Simulation summary

[r²SCAN+rVV10] α-quartz SiO2(10-10) with 7.6 vicinal silanols per nm², surface Si atom (bonded to 4 O; 1.3 Å below the surface's top heavy atom; one of 10 alike): shortest Si-O bond distance = 1.61 angstrom, Si-O bond length (max) = 1.62 angstrom